Calculated properties

AuZn5 (P-62m, hexagonal), (0001)-plane biaxial strain: -1% by MACE-MPA-0 (machine-learned potential) → energy relative to the unstrained cell 0.653 meV/atom, mean in-plane stress, positive in tension -0.692 GPa
BaMg5P4 (P-3m1, trigonal), +0.75% strain applied along the [1-100] axis by MACE-MPA-0 (machine-learned potential) → energy relative to the unstrained cell 0.163 meV/atom, uniaxial stress, positive in tension 0.316 GPa
Ca6ZrSe8 (Fm-3m), -2.25% biaxial strain in the (001) plane by GGA-PBEsol → energy relative to the unstrained cell 10.20 meV/atom, mean in-plane stress, positive in tension -2.918 GPa
isoferroplatinum (FePt3), +1.5% strain applied along the [110] axis by MACE-MPA-0 (machine-learned potential) (remark: not the ground state) → energy relative to the unstrained cell 2.621 meV/atom, uniaxial stress, positive in tension 3.591 GPa
zincblende MgSe (F-43m, cubic), (110)-plane biaxial strain: -2.25%, cell clamped out of plane by r²SCAN → energy relative to the unstrained cell 10.15 meV/atom, mean in-plane stress, positive in tension -2.810 GPa
SnGe5N8 (F-43m, cubic), (001)-plane biaxial strain: +1.6%, cell clamped out of plane by r²SCAN → energy relative to the unstrained cell 8.321 meV/atom, mean in-plane stress, positive in tension 7.643 GPa
Rb2SCl6 (Fm-3m, cubic), +1% uniaxial deformation along [111], cell otherwise fixed by r²SCAN → energy relative to the unstrained cell 0.238 meV/atom, uniaxial stress, positive in tension 0.277 GPa
Sc2SiGeO7 (Cm, monoclinic), (001)-plane biaxial strain: -2.25% by PET-OMat-S (machine-learned potential) → energy relative to the unstrained cell 7.153 meV/atom, mean in-plane stress, positive in tension -4.153 GPa
tetragonal perovskite KNbO3, -4.5% uniaxial deformation along [001], cell otherwise fixed by LDA → energy relative to the unstrained cell 30.03 meV/atom, uniaxial stress, positive in tension -20.46 GPa
MgTe (F-43m, cubic), +2% strain applied along the [001] axis by r²SCAN → energy relative to the unstrained cell 1.003 meV/atom, uniaxial stress, positive in tension 0.492 GPa
Be2HgZnSe4 (Cm), +3.6% shear strain between [100] and [010] by MACE-MPA-0 (machine-learned potential) → energy relative to the unstrained cell 2.038 meV/atom, shear stress 0.824 GPa
Mg2Pd3Sb (P-3m1, trigonal), (0001)-plane biaxial strain: +2.4%, cell clamped out of plane by r²SCAN (remark: doubtful) → energy relative to the unstrained cell 14.85 meV/atom
CsIF6 (R-3), +1% biaxial strain in the (10-10) plane by r²SCAN → energy relative to the unstrained cell 0.344 meV/atom, mean in-plane stress, positive in tension 0.286 GPa
MoO3 (P6_3, hexagonal), (10-10)-plane biaxial strain: -1.2% by PET-OMat-S (machine-learned potential) → energy relative to the unstrained cell 1.803 meV/atom, mean in-plane stress, positive in tension -2.018 GPa
PtNi4 (I4/m, tetragonal), -3% strain applied along the [110] axis by SevenNet-0 (machine-learned potential) → energy relative to the unstrained cell 3.887 meV/atom, uniaxial stress, positive in tension -3.331 GPa
KNa4CuO2Se (P4/mmm, tetragonal), -3% strain applied along the [001] axis by MACE-MPA-0+D3(BJ) (machine-learned potential) → energy relative to the unstrained cell 4.792 meV/atom, uniaxial stress, positive in tension -2.651 GPa